Calculated properties

Formula	Symmetry	Functional	Average volume per atom [Å³/atom]
C19H24Cl2N2O9	P1	r2SCAN+rVV10	9.3